Calculated properties

| Formula | System | Method | Remark | Result |
|---|---|---|---|---|
| the gas-phase reaction SiI2 → SiI + I | - | PBE0-D3(BJ) | - | r(Si-I), leaving ligand, reactant geometry 2.475 Å; total Mayer-Wiberg bond order to the leaving ligand 1.20; relaxed stretching force constant of the bond being broken 156 N/m; net charge on the dissociating ligand in the undissociated reactant from Bader analysis -0.52 e; electronic dissociation energy to unrelaxed fragments 313 kJ/mol |
| bare (010) face of beta-Ga2O3 | surface Ga atom (bonded to 4 O; 0.4 Å below the surface's top heavy atom; one of 4 alike) | r²SCAN ΔSCF on r²SCAN+rVV10 geometries | its lab check passed, but had no case like this; the surface is metastable, as it has a lower form; its calibration, in a metal, may not carry over | Ga 2p3/2 CEBE (vs. vacuum, calibrated to one measured line) 1123.31 eV |
| O-precovered W(110) (0.5 ML, 3-fold hollows, 2×1 overlayer) | reaction Hf(NMe2)4 → Hf(NMe2)3* + NMe2* (dissociative adsorption), 1.13 nm² supercell | r²SCAN+rVV10 | this method missed its lab check on barriers; a higher saddle may lie on the way; a lower path may exist; crowded by its periodic images; the saddle covers only a later part of the step | reaction barrier referenced to the starting point of the path 0.03 eV; relative energy of the transition state (zero = separated reactants) -3.02 eV; ΔE‡_rev 0.26 eV; energetic span of the reaction path (largest rise from any state to a later one) 0.03 eV |
| gaseous Ge(NMe2) | name: (dimethylamido)germanium | ωB97M-V//ωB97X-D3(BJ) | - | Ge(4p) character of the hole left by vertical ionisation 96 %; r_rms (ionized orbital, vertical ionization) 1.8 Å |
| symmetric Σ9(221) grain boundary with tilt axis [1-10] in FCC Ag | - | LAK + Landauer transport | the same calculation in r2SCAN missed its lab check | resistance-area product 0.236 fΩ m²; electron reflection coefficient R (mean) 17.3 %; ballistic Landauer conductance per unit area 0.7311 ×10¹⁵ S/m² |
| near-interfacial Si atom occupying one C site in a stack of SiO2 on the polar planes of 4H-SiC | SiO2/4H-SiC(000-1) (C face) interface 2, site in the 4H-SiC 3.0 Å from the interface, 4 Si neighbours | TASK | one site in one model; shallow levels aren't counted | favored charge state with the Fermi energy at the 4H-SiC VBM 1 e; stable defect charge in the n-type limit (EF = E_CBM) of 4H-SiC -2 e |
| β-Si3N4(0001) (NH2: 6.0 nm⁻², NH: 6.0 nm⁻²) | etch step (*N)2(*NH)SiF + PF5(g) → (*N)2SiF2···*NH(PF4) (PF5 adding across the Si-N back bond (to *NH)), cell area 1.50 nm² | rev-vdW-DF2//r²SCAN+rVV10 | not checked against measurements | E_ads of the reactant (negative if bound) -0.40 eV |
| gas-phase reaction WCl5(OiPr) → WCl5 + OiPr | - | r²SCAN-D4//PBE0-D3(BJ) | not checked against measurements; spin-orbit coupling is treated only roughly | ΔH_diss(298 K) of the bond 291.8 kJ/mol |